Simulation summary

At the PBEsol on HSE06 geometries level, Ni on Si's site in diamond cubic Si (Fd-3m) (charge -1, spin 1/2, about Cs symmetry, nucleus: Si with 4 Si at 2.36 to 2.39 Å, 3.86 Å from the atom with the most spin, mean of 2 alike) (remark: not the lowest state that a search found; the ground state is unsure) shows an atomic spin population (Voronoi partitioning) of 0.004 electrons.